Simulation summary

La2WO6 (I-42m) / r2SCAN / ΔEf -3.17 eV per atom [experiment: La2WO6 (phase not stated): formation enthalpy = -2807 kJ/mol, or -3.233 eV/atom]
Na3Al2O4F (R-3m, #166) / r2SCAN / ΔEf -2.79 eV per atom
Ba2HfO4 (Pnma, #62) / HSE06 / calculated smallest direct gap 4.60 eV
Mo2Se3S (P-6m2, #187) / HSE06 / calculated smallest direct gap 1.90 eV